DFT results

hexagonal Co2Ta9S6 (P-62m, hexagonal), Fe at the Co position (Fe_Co), on 1 of 4 sublattice sites by HISS -> density of states within about 0.4 eV of the Fermi energy 0.339 states/eV per atom